reaction CH<sub>3</sub>CH<sub>2</sub>OH* + F* → CH<sub>3</sub>CH<sub>2</sub>O* + HF* on Rh(111) precovered with 9.9 F per nm², 1.01 nm² surface supercell | optB88-vdW//rev-vdW-DF2 (remark: the same calculation in rev-vdW-DF2 missed its lab check on clean surfaces' barriers; it binds differently on the clean surface) | E<sub>TS</sub>(covered) − E<sub>TS</sub>(clean), both relative to the gas phase: 0.37 eV
the reaction H2* → 2 H* on Al/Rh-terminated RhAl(110) precovered with 15.8 Al per nm², 1.01 nm² cell | RPBE//rev-vdW-DF2 (remark: the surface itself rearranges; it binds differently on the clean surface) | E<sub>TS</sub>(covered) − E<sub>TS</sub>(clean), both relative to the gas phase: 1.29 eV
surface reaction Al(CH<sub>3</sub>)<sub>3</sub>Br_ad → Al(CH<sub>3</sub>)<sub>3</sub>_ad + Br_ad on Al-terminated Al<sub>3</sub>Ta(110) in the presence of 8.6 coadsorbed C per nm², 1.4 nm² surface supercell | optB88-vdW//rev-vdW-DF2 (remark: the same calculation in rev-vdW-DF2 missed its lab check on clean surfaces' barriers; the layer has a lower arrangement that the search missed; the surface itself rearranges; counts from the reactant's rearranged layer; may include a further rebuilding of the surface; the clean surface's value is doubtful) | E<sub>TS</sub>(covered) − E<sub>TS</sub>(clean), both relative to the gas phase: -0.51 eV
HCOOH* dissociating to HCOO* + H* on Ru(10-15) at 1.2 chd/nm², 1.69 nm² cell, chd: 1,3-cyclohexadiene | RPBE//rev-vdW-DF2 (remark: the clean surface's cell may differ in width) | E<sub>TS</sub>(covered) − E<sub>TS</sub>(clean), both relative to the gas phase: -0.02 eV
IrCl3* + Si* → IrCl2* + SiCl* on Ir(111) predosed to 7.8 Si per nm², 1.03 nm² cell | RPBE//rev-vdW-DF2 (remark: only an estimate, as no saddle converged; the clean surface's value is doubtful; the top lies below the separated reactants or products) | E<sub>TS</sub>(covered) − E<sub>TS</sub>(clean), both relative to the gas phase: -0.12 eV
reaction Al(CH3)2Cl* → Al(CH3)Cl* + CH3* on Al-terminated γ-TiAl(110) precovered with 7.3 Br per nm², 1.37 nm² surface supercell | RPBE//rev-vdW-DF2 (remark: the layer has a lower arrangement that the search missed; the barrier may be too high, as the path starts above the reactants' lowest state; the surface itself rearranges; may include a further rebuilding of the surface; it binds differently on the clean surface) | E<sub>TS</sub>(covered) − E<sub>TS</sub>(clean), both relative to the gas phase: 1.59 eV
conversion of surface-bound CH<sub>3</sub>CH(CH<sub>3</sub>)OH to surface-bound CH<sub>3</sub>CH(CH<sub>3</sub>)O and one H adatom on Mo(110) with acac preadsorbed at an areal density of 2.3 nm⁻², 1.75 nm² cell, acac: acetylacetonate | r2SCAN+rVV10//rev-vdW-DF2 (remark: the same calculation in rev-vdW-DF2 missed its lab check on clean surfaces' barriers; the layer has a lower arrangement that the search missed; the clean surface's cell may differ in width) | E<sub>TS</sub>(covered) − E<sub>TS</sub>(clean), both relative to the gas phase: 0.33 eV
reaction Si2H6* + Cl* → SiH3SiH2* + HCl* on Ru/Si-terminated CsCl-type RuSi(110) precovered with 7.2 Cl per nm², 0.97 nm² surface supercell | RPBE//rev-vdW-DF2 (remark: the barrier may be far too high, as the path may not begin at the reactant's lowest pose; the layer rearranges into a higher form than its reference, and a lower one may exist; it binds differently on the clean surface) | E<sub>TS</sub>(covered) − E<sub>TS</sub>(clean), both relative to the gas phase: 2.61 eV